Simulation summary

We ran N12 on a (1 0 0)-oriented ScGeSe surface in P4/nmm (7.3 Å thick) and found that its ionization potential (IP) is 4.75 eV. When a (1 0 0)-oriented ordered Mg₀.₄Cd₀.₆Te surface in Imm2 (6.9 Å thick) is calculated with TM, the ionization potential (IP) is 5.51 eV. We ran optB88-vdW on a (112̄0)-oriented Al₄NP₃ surface in R3m (9.2 Å thick) and found that its ionization potential (IP) is 5.65 eV. We ran r2SCAN+D3(BJ)-ATM on a free-standing 2D crystal of In₅GaSe₃S₃ in Cm (1L) and found that its ionization potential (IP) is 6.32 eV. When a free-standing 2D crystal of Bi₃Sb₃S₄Te₅ in P1 (1L) is calculated with BEEF-vdW (remark: doubtful), the ionization potential (IP) is 5.42 eV. We ran r2SCAN+D3(BJ) on a (0 0 1)-oriented CsO₄Br surface in I4₁/amd (11.1 Å thick) and found that its ionization potential (IP) is 7.66 eV. We ran HSE06 on the point defect Se_Mo⁰ (site 1 of 2) in a sheet of WMo₂Se₆ (27-site supercell) and found that its ionization potential (IP) is 5.06 eV. When a free-standing 2D crystal of Ta₂W₂MoS₁₀ is calculated with GGA-PBEsol, the ionization potential (IP) is 5.86 eV. We ran GGA-PBEsol on a (112̄0)-oriented CaHfN₂ surface in R3̄m (11.4 Å thick) and found that its ionization potential (IP) is 3.14 eV. We ran r²SCAN on a (0 0 1)-oriented RbNaCdO₂ surface in C2/c (7.2 Å thick) and found that its ionization potential (IP) is 3.84 eV. When a (1 0 0)-oriented Zn₃SSe₂ surface in I4̄m2 (7.8 Å thick) is calculated with r²SCAN, the ionization potential (IP) is 6.03 eV. We ran vdW-DF3-opt2 on a (1 0 0)-oriented MgPb₂SSe₂ surface in Imm2 (8.1 Å thick) and found that its ionization potential (IP) is 4.96 eV.